Calculated properties

InGa₂N₃ (I4̄m2), -1.5% uniaxial deformation along [001] by HSE06 -> calculated smallest direct gap 1.856 eV
Fr2MoOI5 (I4mm), -4.5% uniaxial strain along [110], other dimensions held by r²SCAN (remark: not the ground state) -> magnetization M 0.11 μ_B/atom